Within MGGAC, trigonal C6 Ge3 Nb1 Ta2 [P3m1] is found to have a calculated band gap of 0.00 eV.
Within HSE06 hybrid DFT, hexagonal Cs1 Sb1 Sr1 [P6_3/mmc] is found to have a calculated band gap of 1.02 eV.
Within rVV10, orthorhombic Pb1 S2 Sn1 [Amm2] (biaxial ε∥ = +1%, (001) plane) is found to have a calculated band gap of 0.78 eV. As measured, unstrained Pb1 S2 Sn1 (Pnma) has an optical gap of 1.05 eV.
Within TPSS, tetragonal ordered Cs0.5K0.5InPb [P4mm] is found to have a calculated band gap of 0.00 eV.
Within AM05, orthorhombic ordered Si1.5Ge0.5C [C222] (under an applied pressure of 9 GPa) is found to have a calculated band gap of 0.00 eV.
SrCrO2 [P4/mmm] was studied in r2SCAN meta-GGA, where its calculated band gap equals 0.62 eV.
Within LC-ωPBE, orthorhombic F3 P1 [Ama2] (biaxial ε∥ = -0.75%, (100) plane) is found to have a calculated band gap of 13.11 eV.
In2Ga2Te3S [Cmcm] was studied in GGA-PBEsol, where its calculated band gap equals 0.00 eV.
Within HSE06 hybrid DFT, orthorhombic ordered La2S0.5Se2.5 [Immm] is found to have a calculated band gap of 1.38 eV.
D022 TaPd3 [I4/mmm] (+0.8% uniaxial strain along [100]) was studied in GGA-PBEsol, where its calculated band gap equals 0.00 eV.
B2Br3I3 [P-6] (at 1 GPa) was studied in r2SCAN+D3(BJ), where its calculated band gap equals 2.76 eV.
Zr2IrCo [R-3m] (+2.25% shear strain between [110] and [001]) was studied in HSE06 hybrid DFT, where its calculated band gap equals 0.00 eV.